Within r²SCAN+rVV10//rev-vdW-DF2, Al(dmap)I adsorbed on Al/Cu-terminated θ-CuAl2(101) (dmap: 1-dimethylamino-2-propoxide) (remark: the same calculation in rev-vdW-DF2 missed its lab check) is found to have a formation energy with respect to solid Al and gas-phase CH<sub>4</sub>, H<sub>2</sub>O, NH<sub>3</sub>, HI and H<sub>2</sub> of 0.46 eV.

interstitial H near the interface of SiO2 on the polar faces of 4H-SiC (model 3) (1.2 Å into the amorphous SiO2 from interface 1, the Si face, (0001), of 4H-SiC against SiO2, bonded to 1 C at charge +1, bonded to 1 Si at charge -1, Fermi level at the VBM of 4H-SiC, against H2 molecules) was studied in DFT (r2SCAN) (remark: one site in one model; not checked against measurements), where its formation energy (q = +1) equals -1.41 eV, its formation energy (q = 0) equals -0.12 eV and its formation energy (q = -1) equals 2.14 eV.

Mo(PF3)5 adsorbed on Mo(110) precovered with 6.8 O per nm² (1.75 nm² cell) was studied in optB88-vdW//rev-vdW-DF2 (remark: the same calculation in rev-vdW-DF2 missed its lab check on clean surfaces; a bond is so stretched that an adsorbate may be little more than its pieces), where its formation energy taking Mo(s), HF(g), PH<sub>3</sub>(g) and H<sub>2</sub>(g) as the reference states equals -10.87 eV.

Ti(CH3)Cp adsorbed on Si/Ti-terminated C54-TiSi2(131) (axes a < b < c) was studied in optB88-vdW//rev-vdW-DF2 (remark: the same calculation in rev-vdW-DF2 missed its lab check), where its E<sub>form</sub> (ref. Ti(s), CH<sub>4</sub>(g), H<sub>2</sub>(g)) equals 2.85 eV.

Within RPBE//rev-vdW-DF2, SiH3SiH2SiH2 adsorbed on Co/Si-terminated CoSi(100) precovered with 1.9 (EtCp) per nm² (1.56 nm² cell) (remark: the same calculation in rev-vdW-DF2 missed its lab check on clean surfaces) is found to have a formation energy (reference species: SiH<sub>4</sub>(g), H<sub>2</sub>(g)) of -1.48 eV.

CH<sub>3</sub>C(CH)CH<sub>3</sub> on a tetragonal MoSi<sub>2</sub>(110) surface terminated by both Mo and Si atoms was studied in rev-vdW-DF2 (remark: this method missed its lab check), where its formation energy (reference species: CH<sub>4</sub>(g), H<sub>2</sub>(g)) equals 2.57 eV.

interstitial H near the interface of amorphous La2O3 on amorphous SiO2 (1.6 Å into the amorphous La2O3 from interface 2, bonded to 1 La + 1 O at charge +1, bonded to 4 La at charge -1, Fermi level at the VBM of amorphous La2O3, against H2 molecules) was studied in DFT (r2SCAN) (remark: one site in one model; includes a wider rearrangement of the stack; not converged with the cell's size; its depth differs with its charge; not checked against measurements), where its formation energy (q = -1) equals 2.32 eV.

Within DD-PBE0, F on O's site in amorphous In-Ga-Zn oxide (In:Ga:Zn = 2:3:1) (at an O site originally bonded to Ga at 1.91 Å, Zn at 1.95 Å, Zn at 1.98 Å, In at 2.20 Å, Fermi level at the conduction band minimum, against ½F2 and ½O2) (remark: a learned potential made the glass; not checked against measurements; one site in one model; a lower form of another sort isn't counted) is found to have a defect formation energy, q = +1 of -0.01 eV.

Within optB88-vdW//rev-vdW-DF2, the Hf(HBr)NBr<sub>2</sub> adsorbate on the Hf/N-terminated HfN(100) facet (remark: the same calculation in rev-vdW-DF2 missed its lab check) is found to have a formation energy taking Hf(s), HBr(g), NH<sub>3</sub>(g) and H<sub>2</sub>(g) as the reference states of -6.54 eV.

Within hybrid DFT (HSE06), a near-interface hydrogen interstitial in HfO<sub>2</sub>/SiO<sub>2</sub>/strained Si<sub>0.75</sub>Ge<sub>0.25</sub>(001) (lattice-matched in plane to Si) (0.6 Å into the amorphous SiO2 from interface 4, the lower (001) face of Si0.75Ge0.25 against SiO2, bonded to 2 Si at charge +1, bonded to 1 Si at charge -1, Fermi level at the VBM of Si0.75Ge0.25, against H2 molecules) (remark: one site in one model; not checked against measurements) is found to have a formation energy (q = -1) of 1.62 eV.

Within r²SCAN+rVV10//rev-vdW-DF2, adsorbed Hf(CH<sub>3</sub>O)(CH<sub>3</sub>) on the silicon-terminated (210) surface of HfSi (indexed with b < c < a) (remark: the same calculation in rev-vdW-DF2 missed its lab check) is found to have a formation energy taking Hf(s), CH<sub>4</sub>(g), H<sub>2</sub>O(g) and H<sub>2</sub>(g) as the reference states of -0.47 eV.

Within r²SCAN+rVV10//rev-vdW-DF2, Zr(MeCp) adsorbed on Al-terminated D023-ZrAl3(110) (remark: the same calculation in rev-vdW-DF2 missed its lab check) is found to have an E<sub>form</sub> (ref. Zr(s), CH<sub>4</sub>(g), H<sub>2</sub>(g)) of 4.48 eV.

Within RPBE//rev-vdW-DF2, SiHCl<sub>2</sub>(ads) on TaSi<sub>2</sub>(10-12) (Si-term., 3.9 N(CH<sub>3</sub>)<sub>2</sub>/nm² preadsorbed) (periodic surface cell of 1.53 square nanometres) (remark: the same calculation in rev-vdW-DF2 missed its lab check on clean surfaces; the layer rearranges into a higher form than its reference, and a lower one may exist) is found to have a formation energy w.r.t. HCl(g) + SiH<sub>4</sub>(g) + H<sub>2</sub>(g) of -0.02 eV.

CH<sub>3</sub>C(O)CHC(CH<sub>2</sub>)O(ads) on Ni<sub>2</sub>Al<sub>3</sub>(10-11) with Al termination was studied in optB88-vdW//rev-vdW-DF2 (remark: the same calculation in rev-vdW-DF2 missed its lab check), where its formation energy w.r.t. CH<sub>4</sub>(g) + H<sub>2</sub>O(g) + H<sub>2</sub>(g) equals 1.56 eV.

F_i in low-density a-InGaZnO<sub>4</sub> (ρ = 5.24 g/cm³) (site where it relaxes to a fluoride ion in charge state -1, F coordinated to two Zn atoms at 1.96 and 2.01 Å, E<sub>F</sub> at the CBM, relative to ½F<sub>2</sub>) was studied in DD-PBE0 (remark: a learned potential made the glass; not checked against measurements; one site in one model), where its defect formation energy, q = -1 equals -4.09 eV.

SiCH3 adsorbed on Pt(111) was studied in RPBE//rev-vdW-DF2 (remark: the same calculation in rev-vdW-DF2 missed its lab check), where its formation energy w.r.t. CH<sub>4</sub>(g) + SiH<sub>4</sub>(g) + H<sub>2</sub>(g) equals -1.71 eV.

Within r²SCAN+rVV10//rev-vdW-DF2, H adatom on CsCl-type RuSi(110) with a mixed Ru/Si termination and a preadsorbed Cl coverage of 8.2 nm⁻² (periodic surface cell of 0.97 square nanometres) (remark: the same calculation in rev-vdW-DF2 missed its lab check on clean surfaces; the surface itself rearranges; the layer rearranges into a lower form than its reference; the search may have missed a lower arrangement of the layer) is found to have a formation energy relative to H<sub>2</sub>(g) of -0.02 eV and a ΔE<sub>ads</sub> relative to the clean surface (positive = weaker adsorption) of 0.26 eV.

substitutional Zr on an Al site near the amorphous ZrO<sub>2</sub>/amorphous Al<sub>2</sub>O<sub>3</sub> interface (1.0 Å into the amorphous Al2O3 from interface 1, at a site bonded to 5 O, Fermi level at the VBM of amorphous ZrO2, against hcp Zr and fcc Al) was studied in hybrid DFT (HSE06) (remark: one site in one model; a hybrid's energy for a metal is a doubtful reference; not checked against measurements), where its formation energy (q = +1) equals -4.32 eV and its formation energy (q = 0) equals 0.49 eV.

an O vacancy near the interface of orthorhombic HfO2(100) on amorphous Al2O3 (1.9 Å into the amorphous Al2O3 from interface 2, at a site bonded to 3 Al, Fermi level at the VBM of orthorhombic HfO2, against O2 molecules) was studied in HISS (remark: one site in one model; not converged with the cell's size; not checked against measurements), where its formation energy (q = +1) equals 3.13 eV and its formation energy (q = 0) equals 6.86 eV.

SiH<sub>3</sub>SiH<sub>2</sub> on NiSi(111) (Ni/Si termination) precovered by 1-dimethylamino-2-propoxide at 1.9 per nm² (1.54 nm² cell, dmap: 1-dimethylamino-2-propoxide) was studied in optB88-vdW//rev-vdW-DF2 (remark: the same calculation in rev-vdW-DF2 missed its lab check on clean surfaces; the layer has a lower arrangement that the search missed), where its formation energy (reference species: SiH<sub>4</sub>(g), H<sub>2</sub>(g)) equals -0.90 eV.

HCO adsorbed on CO-precovered Ru(0001) with 5.9 CO per nm² (periodic surface cell of 1.02 square nanometres) was studied in rev-vdW-DF2 (remark: this method missed its lab check on clean surfaces; an adsorbed state may be short-lived), where its formation energy w.r.t. CH<sub>4</sub>(g) + H<sub>2</sub>O(g) + H<sub>2</sub>(g) equals 1.18 eV and its ΔE<sub>ads</sub> relative to the clean surface (positive = weaker adsorption) equals 0.04 eV.

interstitial H near the interface of HfSiO4 on Si(001) (0.2 Å into the amorphous HfSiO4 from interface 1, the upper (001) face of Si against HfSiO4, bonded to 1 Si at charge +1, bonded to 1 Si at charge -1, Fermi level at the VBM of Si, against H2 molecules) was studied in hybrid DFT (HSE06) (remark: one site in one model; its depth differs with its charge; not checked against measurements), where its formation energy (q = -1) equals 1.59 eV.

an O vacancy in amorphous Ga-Sn-Zn oxide (Ga:Sn:Zn = 1:2:4) (mean over sites, Fermi level at the conduction band minimum, against ½O2) was studied in DD-PBE0 (remark: a learned potential made the glass; not checked against measurements), where its defect formation energy, q = +2 equals 4.16 eV.

a vacant Si site near the boundary between Si<sub>4</sub>O<sub>5</sub>N<sub>2</sub> and a Si(001) substrate (1.0 Å into the Si from interface 1, at a site bonded to 1 O + 3 Si, Fermi level at the VBM of Si, against Si) was studied in HISS (remark: one site in one model; a nearby site is lower; a lower state of another sort isn't counted; not checked against measurements), where its formation energy (q = -1) equals 5.05 eV.